## ErAuPb [F-43m]
PBEsol, harmonic results
average force constant of the Au atoms from DFT-PBEsol: 118 N/m

## TbAuSi [P6$_{3}$mc]
PBEsol, harmonic results
average force constant of the Au atoms from DFT-PBEsol: 117 N/m